We ran r²SCAN+rVV10 on cesium mercury indium bromide (Cs2HgIn2Br6) [P-1] and found that its energy above the hull (EAH) is 79 meV/atom, its atomisation energy per atom is 2.73 eV atom⁻¹, its density ρ is 4.80 g/cm³ and its formation energy E_f calculated with spin–orbit coupling (SOC) is -1.218 eV atom⁻¹. We ran r²SCAN+rVV10 on C4H10CuIN2 [C2/m] and found that its band gap pressure coefficient is 110 meV/GPa, its calculated ∂Eg/∂(ln V) is -1.47 eV, its calculated V(∂Eg^dir/∂V) is -1.47 eV and its bulk modulus −V(∂P/∂V) is 13.3 GPa.